| crystal | symmetry | method | remark | mixing enthalpy with respect to Cm La4TeSe3At4 and Cm Y4TeSe3At4 [meV/atom] |
|---|---|---|---|---|
| LaY3TeSe3At4 | Cm, no. 8 | r2SCAN+D3(BJ) | doubtful: two programs disagree under rVV10 | 1.028 |